Task: estimate the harmonic transition-state theory on rev-vdW-DF2 result for the reaction Ti(N(CH3)2)(Cp)* → Ti(N(CH3)2)* + (Cp)* on Si-terminated C54-TiSi2(111) (remark: this method missed its lab check on barriers; the surface itself rearranges; no saddle, and the path may rise further).
Answer: log10 of the backward rate constant in s⁻¹ (300 °C, per site at unit coverages) 4.9

Q: What does HSE06 ΔSCF on r²SCAN+rVV10 geometries give for a C atom (in C2H5; bonded to 3 H and C) of reacted AlEt3 (split into C4H10Al (on O) and C2H5 (on Si)) on dried amorphous SiO2, with strained, exposed Si and 1.4 free OH per nm² (coverage 0.69 per nm²) (remark: its lab check passed, but had no case like this; one small patch, and a learned potential made the glass; the surface is metastable, as it has a lower form; other products may be lower)?
A: The core-level C 1s binding energy (from the vacuum level of the adsorbate-free surface, calibrated to one measured line) is 290.66 eV.

Q: What does B2GP-PLYP-D3(BJ)//ωB97X-D3(BJ) give for the gas-phase dissociative ionization e⁻ + Fe(PF3)3 → Fe(PF3)2⁺ + PF3 + 2 e⁻ (remark: not checked against measurements; spin-contaminated)?
A: The thermochemical threshold energy at 0 K is 7.85 eV.

Q: What does r²SCAN+rVV10//rev-vdW-DF2 give for the reaction HF* → F* + H* on Co(0001) (remark: not checked against measurements)?
A: The reaction energy (each species adsorbed separately) is -1.33 eV.

Task: estimate the r²SCAN+rVV10 result for the band of the bend of OH bonded to two Al (mixed with the bend of OH bonded to two Al and Mo; the 2nd highest in wavenumber of 4 such; 5 modes per cell) at the reacting site after the step O-H* + O-MoF5* → (O)2MoF4* + HF (earlier: MoF6 binds at O-H and loses F as HF) on hydroxylated alpha-Al2O3 (0001) carrying 15.3 × 10¹⁴ bridging OH/cm² (lateral cell size 1.4 nm²) (remark: the product may have lower forms).
Answer: share of the named motion in the band 78 %

Q: What does PBEsol on r²SCAN geometries give for dissolved Ti in HfN (Fm-3m) (rich limits set by the pure elements or spontaneous vacancies, ignoring other compounds) (remark: not checked against measurements)?
A: The equilibrium activation energy of diffusion as an interstitial, from its most stable site (Hf-rich) is 10.11 eV and the equilibrium activation energy of diffusion as an interstitial, from its most stable site (N-rich) is 12.01 eV.

Task: estimate the r²SCAN with HSE06 band edges result for B on Ce's site in ceria (CeO2) (Fm-3m) (remark: this method missed its lab check).
Answer: highest stable charge 3 e and lowest stable charge -1 e

Q: What does PBEsol (partly with r²SCAN force constants) + T-matrix and Boltzmann transport give for interstitial W in zinc-blende GeSi (F-43m) (ordered model, neutral, 1e20 defects/cm³) (remark: the same calculation in r2SCAN missed its lab check; from a small supercell, whose images affect the defect strongly; the real, disordered material conducts heat much less well; the force constants are rough)?
A: The lattice thermal conductivity at 300 K (free paths limited by boundaries to 20 nm) is 5.85 W/(m K), the lattice thermal conductivity at 300 K (free paths limited by boundaries to 100 nm) is 9.99 W/(m K) and the lattice thermal conductivity at 300 K (free paths limited by boundaries to 1000 nm) is 16.3 W/(m K).